{"compound": "PdNiAu₆", "space_group": "I4/mmm", "method": "HSE06", "electronic DOS in a window of about ±0.2 eV centered on the Fermi energy [states/eV per atom]": 0.285}
{"compound": "Ti2Ag5", "space_group": "I4/mmm", "method": "r2SCAN+rVV10", "electronic DOS in a window of about ±0.2 eV centered on the Fermi energy [states/eV per atom]": 0.348}
{"compound": "SrLaO₄", "space_group": "Cm", "system": "(0 1 0) facet, film thickness 6.1 Å", "method": "HSE06", "electronic DOS in a window of about ±0.2 eV centered on the Fermi energy [states/eV per atom]": 0.647}
{"compound": "Pd₄Cu₅", "space_group": "Immm", "system": "(0 1 0) facet, film thickness 8.0 Å", "method": "HSE06", "electronic DOS in a window of about ±0.2 eV centered on the Fermi energy [states/eV per atom]": 0.363}
{"compound": "Rh₂CoAl", "space_group": "Fm3̄m", "system": "(1 1 0) facet, film thickness 8.3 Å", "method": "PBEsol", "electronic DOS in a window of about ±0.2 eV centered on the Fermi energy [states/eV per atom]": 1.216, "largest local magnetic moment (spin contribution) [μB]": 2.084}
{"compound": "Sr₂CaAg₆", "system": "(101̄0) surface slab, film thickness ca. 7 Å, Miller–Bravais indices {11-20} in the underlying hexagonal lattice", "method": "LDA", "remark": "doubtful: the k-mesh, or the interpolation on it, may be too coarse", "electronic DOS in a window of about ±0.2 eV centered on the Fermi energy [states/eV per atom]": 0.337}
{"compound": "CaZnGa₃", "space_group": "I4mm", "system": "(1 0 0) facet, film thickness 6.2 Å", "method": "HSE06", "electronic DOS in a window of about ±0.2 eV centered on the Fermi energy [states/eV per atom]": 0.337}
{"compound": "AuAg", "space_group": "Pmma", "system": "(0 0 1) facet, film thickness 20.0 Å", "method": "HSE06", "electronic DOS in a window of about ±0.2 eV centered on the Fermi energy [states/eV per atom]": 0.225}
{"compound": "Ge₃Te₄", "space_group": "R3̄m", "system": "nanosheet, 2-layer stack", "method": "rVV10", "remark": "doubtful", "electronic DOS in a window of about ±0.2 eV centered on the Fermi energy [states/eV per atom]": 0.711}
{"compound": "Sc₂Ru₃Al", "space_group": "Cmmm", "system": "(0 1 0) facet, film thickness 19.7 Å", "method": "r2SCAN", "electronic DOS in a window of about ±0.2 eV centered on the Fermi energy [states/eV per atom]": 0.849}
{"compound": "Nb₃Se₂", "space_group": "I4/mmm", "method": "r2SCAN+D3(BJ)", "electronic DOS in a window of about ±0.2 eV centered on the Fermi energy [states/eV per atom]": 0.395}
{"compound": "SrY3In2", "space_group": "Pmc21", "system": "(110) surface, 9.3 Å film", "method": "BLYP", "electronic DOS in a window of about ±0.2 eV centered on the Fermi energy [states/eV per atom]": 1.035}
{"compound": "η-Ti₃N₂", "space_group": "R3̄m", "system": "(112̄0) facet, film thickness 8.9 Å", "method": "HSE06", "electronic DOS in a window of about ±0.2 eV centered on the Fermi energy [states/eV per atom]": 0.363}
{"compound": "Rb2TaF2Br4", "space_group": "C2/m", "system": "(110) surface, 17.8 Å film", "method": "vdW-DF2", "electronic DOS in a window of about ±0.2 eV centered on the Fermi energy [states/eV per atom]": 0.515}
{"compound": "Ta₂Ru", "space_group": "I4/mmm", "system": "(0 0 1) facet, film thickness 14.5 Å", "method": "r2SCAN+SOC", "electronic DOS in a window of about ±0.2 eV centered on the Fermi energy [states/eV per atom]": 1.112}
{"compound": "ScPtCu", "space_group": "I4mm", "system": "(1 0 0) facet, film thickness 8.4 Å", "method": "BEEF-vdW", "electronic DOS in a window of about ±0.2 eV centered on the Fermi energy [states/eV per atom]": 0.472}